formula, case, theory, remark, formation energy E_f with respect to gaseous H2 [eV]
"adsorbed H atom on CO-precovered Ru(10-15), CO precoverage 5.9 × 10¹⁴ cm⁻²", 1.69 nm² cell, rev-vdW-DF2, this method missed its lab check on clean surfaces, -0.61